Simulation summary

- B20 ruthenium monosilicide, Pd interstitial defect (Pd_{i}): r2SCAN with HSE06 band edges (remark: a lower state may be missing; a further charge may be stable; this method missed its lab check) q_max (stable charge states) 0.00 e, lowest value of q among the stable charge states -1 e
- Ga7AlAs8 in F-43m, Co dopant on a Ga site (Co_{Ga}), an ordered alloy, on the 4a site with 4 As neighbours at a mean 2.46 Å: HSE (remark: this method missed its lab check) q_max (stable charge states) 0.00 e, lowest value of q among the stable charge states -1 e
- Zn4SeS3 in P-43m, Pd interstitial defect (Pd_{i}), an ordered alloy: DD-RSH-CAM (remark: a lower state may be missing; this method missed its lab check) q_max (stable charge states) 2 e, lowest value of q among the stable charge states 0.00 e
- MgZn3Se4 in P-43m, Re dopant on a Mg site (Re_{Mg}), an ordered alloy: DD-RSH-CAM q_max (stable charge states) 3 e, lowest value of q among the stable charge states 0.00 e
- rhombohedral aluminum fluoride, Br dopant on a F site (Br_{F}): HSE (remark: a charge may not be stable; the carriers may be the host's own) q_max (stable charge states) 3 e
- ScAl7N8 in Cm, Au interstitial defect (Au_{i}), an ordered alloy: HSE (remark: a lower state may be missing; a charge may not be stable; the carriers may be the host's own; this method missed its lab check) q_max (stable charge states) 3 e
- B-tantalum pentoxide, Sn dopant on a Ta site (Sn_{Ta}): HSE (remark: the carriers may be the host's own; a charge may not be stable; not checked against measurements) q_max (stable charge states) 1 e
- zinc-blende indium antimonide in F-43m, Sr dopant on an In site (Sr_{In}): DD-RSH-CAM (remark: this method missed its lab check) q_max (stable charge states) 0.00 e, lowest value of q among the stable charge states -1 e
- YAG (Y3Al5O12) in Ia-3d, Ir on Al's site, on the 16a site with 6 O neighbours at a mean 1.92 Å: r2SCAN with HSE06 band edges (remark: a further charge may be stable; the carriers may be the host's own; a charge may not be stable) q_max (stable charge states) 3 e, lowest value of q among the stable charge states -4 e
- wurtzite cadmium selenide in P63mc, Pd dopant on a Cd site (Pd_{Cd}): DD-RSH-CAM q_max (stable charge states) 1 e, lowest value of q among the stable charge states -1 e
- B3 aluminum antimonide, Ag dopant on an Al site (Ag_{Al}): r2SCAN+rVV10 with HSE06 band edges q_max (stable charge states) 0.00 e, lowest value of q among the stable charge states -2 e
- GaAlSb2 in P-4m2, Mg dopant on an Al site (Mg_{Al}), an ordered alloy: r2SCAN+rVV10 with HSE06 band edges (remark: this method missed its lab check) q_max (stable charge states) 0.00 e, lowest value of q among the stable charge states -1 e
- InAl3P4 in P-43m, vanadium dopant on an Al site, an ordered alloy: DD-RSH-CAM (remark: this method missed its lab check) q_max (stable charge states) 0.00 e, lowest value of q among the stable charge states -1 e
- MgAl2O4 spinel in Fd-3m, Sr on Mg's site: r2SCAN with HSE06 band edges (remark: a further charge may be stable) q_max (stable charge states) 1 e, lowest value of q among the stable charge states 0.00 e
- ferroelectric lithium tantalate, Co interstitial defect (Co_{i}): r2SCAN with HSE06 band edges (remark: a lower state may be missing; a further charge may be stable) q_max (stable charge states) 4 e, lowest value of q among the stable charge states 0.00 e
- Al7BN8 in Cm, Si dopant on a N site (Si_{N}), an ordered alloy, on the 2a site with 1 B + 3 Al neighbours at a mean 1.83 Å: HSE (remark: a further charge may be stable; not checked against measurements) q_max (stable charge states) 5 e, lowest value of q among the stable charge states -1 e
- tetragonal zirconia, Y dopant on a Zr site (Y_{Zr}): r2SCAN with HSE06 band edges (remark: this method missed its lab check) q_max (stable charge states) 1 e, lowest value of q among the stable charge states -1 e
- MgZnSe2 in P-4m2, Ru dopant on a Mg site (Ru_{Mg}), an ordered alloy: r2SCAN+rVV10 with HSE06 band edges q_max (stable charge states) 2 e, lowest value of q among the stable charge states -1 e
- Al8SbAs7 in F-43m, Ru interstitial defect (Ru_{i}), an ordered alloy: r2SCAN with HSE06 band edges (remark: a lower state may be missing) q_max (stable charge states) 2 e, lowest value of q among the stable charge states 0.00 e
- wurtzite InN in P63mc, interstitial Pt: r2SCAN with HSE06 band edges (remark: a lower state may be missing; a further charge may be stable; this method missed its lab check) q_max (stable charge states) 2 e, lowest value of q among the stable charge states 0.00 e
- rutile magnesium fluoride, Au interstitial defect (Au_{i}): HSE (remark: a further charge may be stable; a lower state may be missing; the carriers may be the host's own; a charge may not be stable; the guest may have taken a host atom's site; this method missed its lab check) q_max (stable charge states) 3 e
- GaAl3P4 in P-43m, Mo on Ga's site, an ordered alloy: r2SCAN with HSE06 band edges (remark: a further charge may be stable) q_max (stable charge states) 1 e, lowest value of q among the stable charge states -1 e
- BiSbTe3 in P2/m, Cr dopant on a Sb site (Cr_{Sb}), an ordered alloy: HSE (remark: this method missed its lab check) q_max (stable charge states) 0.00 e, lowest value of q among the stable charge states -1 e
- Ga3AlP4 in P-43m, interstitial Ag, an ordered alloy: r2SCAN with HSE06 band edges (remark: a lower state may be missing) q_max (stable charge states) 1 e, lowest value of q among the stable charge states -1 e